Simulation summary

At the r2SCAN meta-GGA level, WNi4Pt5 in P4/mmm shows an avg. Bader vol. (W) of 12.9 Å3, an avg. Bader vol. (Ni) of 10.1 Å3 and an avg. Bader vol. (Pt) of 16.5 Å3.

At the r2SCAN meta-GGA level, ZrNbSn in I4/mmm shows an avg. Bader vol. (Zr) of 17.0 Å3, an avg. Bader vol. (Nb) of 18.6 Å3 and an avg. Bader vol. (Sn) of 28.2 Å3.

According to r2SCAN meta-GGA, Pd₇V₃ in C2/m has an avg. Bader vol. (V) of 10.4 Å3 and an avg. Bader vol. (Pd) of 16.4 Å3.

According to r2SCAN meta-GGA, FeGa₂Pt₅ in Cmmm has an avg. Bader vol. (Fe) of 9.8 Å3, an avg. Bader vol. (Pt) of 17.3 Å3 and an avg. Bader vol. (Ga) of 10.5 Å3.

According to r2SCAN meta-GGA, Ru₃Sc₅ in P4/mmm has an avg. Bader vol. (Sc) of 12.8 Å3 and an avg. Bader vol. (Ru) of 29.2 Å3.

At the r2SCAN meta-GGA level, Ag2AuZn3 in Fmmm shows an avg. Bader vol. (Ag) of 16.9 Å3, an avg. Bader vol. (Au) of 20.2 Å3 and an avg. Bader vol. (Zn) of 13.6 Å3.

At the r2SCAN meta-GGA level, In₃MgSn in P2₁/c shows an avg. Bader vol. (Mg) of 8.1 Å3, an avg. Bader vol. (In) of 28.7 Å3 and an avg. Bader vol. (Sn) of 34.1 Å3.

At the r2SCAN meta-GGA level, LaPd6B in R-3m shows an avg. Bader vol. (La) of 20.5 Å3, an avg. Bader vol. (Pd) of 18.7 Å3 and an avg. Bader vol. (B) of 5.6 Å3.

According to r2SCAN+rVV10, C₁₀Cl₆S₂ in Pc has an avg. Bader vol. (C) of 8.8 Å3, an avg. Bader vol. (S) of 24.4 Å3 and an avg. Bader vol. (Cl) of 27.6 Å3.

At the r2SCAN+U level, FeIn₂O₆Ti in P1 shows an avg. Bader vol. (Fe) of 9.8 Å3, an avg. Bader vol. (In) of 11.9 Å3, an avg. Bader vol. (Ti) of 7.0 Å3 and an avg. Bader vol. (O) of 12.7 Å3.

At the r2SCAN+rVV10 level, C₇H₆BrN₃O in P1̄ shows an avg. Bader vol. (C) of 8.3 Å3, an avg. Bader vol. (H) of 6.0 Å3, an avg. Bader vol. (O) of 17.3 Å3, an avg. Bader vol. (N) of 13.2 Å3 and an avg. Bader vol. (Br) of 35.8 Å3.

According to r2SCAN meta-GGA, fcc Sc has an avg. Bader vol. (Sc) of 23.3 Å3.

According to r2SCAN meta-GGA, As₃Sc₄Te in P6₃/mmc has an avg. Bader vol. (Sc) of 11.4 Å3, an avg. Bader vol. (As) of 30.5 Å3 and an avg. Bader vol. (Te) of 36.3 Å3.

According to r2SCAN meta-GGA, Ca₆InZn in I4/mmm has an avg. Bader vol. (Ca) of 29.0 Å3, an avg. Bader vol. (Zn) of 46.8 Å3 and an avg. Bader vol. (In) of 56.5 Å3.

At the r2SCAN meta-GGA level, BIr₂Zn₂ in Cmcm shows an avg. Bader vol. (Ir) of 17.0 Å3, an avg. Bader vol. (Zn) of 11.6 Å3 and an avg. Bader vol. (B) of 6.0 Å3.

At the r2SCAN+rVV10 level, Gd2Te3 in Pnma shows an avg. Bader vol. (Gd) of 18.8 Å3 and an avg. Bader vol. (Te) of 38.7 Å3.

According to r2SCAN meta-GGA, Mn3FePt12 in P4/mmm has an avg. Bader vol. (Mn) of 9.6 Å3, an avg. Bader vol. (Fe) of 9.5 Å3 and an avg. Bader vol. (Pt) of 16.7 Å3.

According to r2SCAN+U, Cu5MnF12 in C2/m has an avg. Bader vol. (Cu) of 9.1 Å3, an avg. Bader vol. (Mn) of 9.7 Å3 and an avg. Bader vol. (F) of 12.8 Å3.

At the r2SCAN+rVV10 level, ordered K₂AuI₀.₅Br₀.₅ in P2/m shows an avg. Bader vol. (K) of 22.1 Å3, an avg. Bader vol. (Au) of 51.8 Å3, an avg. Bader vol. (I) of 58.0 Å3 and an avg. Bader vol. (Br) of 48.9 Å3.

According to r2SCAN+rVV10, Sr5LaTe6 in C2/m has an avg. Bader vol. (Sr) of 20.6 Å3, an avg. Bader vol. (La) of 24.8 Å3 and an avg. Bader vol. (Te) of 51.1 Å3.

At the r2SCAN meta-GGA level, Pd5Sn in Cmme shows an avg. Bader vol. (Pd) of 15.7 Å3 and an avg. Bader vol. (Sn) of 15.2 Å3.

According to r2SCAN meta-GGA, TiV6Mo5 in Cmmm has an avg. Bader vol. (Ti) of 10.8 Å3, an avg. Bader vol. (V) of 11.4 Å3 and an avg. Bader vol. (Mo) of 18.7 Å3.

At the r2SCAN+rVV10 level, Np₃Rb₃S₈Sn in R3̄m shows an avg. Bader vol. (Rb) of 28.4 Å3, an avg. Bader vol. (Np) of 20.7 Å3, an avg. Bader vol. (Sn) of 18.2 Å3 and an avg. Bader vol. (S) of 32.7 Å3.

At the r2SCAN meta-GGA level, Al₂CrGaS₆ in C2/c shows an avg. Bader vol. (Ga) of 10.4 Å3, an avg. Bader vol. (Al) of 5.3 Å3, an avg. Bader vol. (Cr) of 9.9 Å3 and an avg. Bader vol. (S) of 26.6 Å3.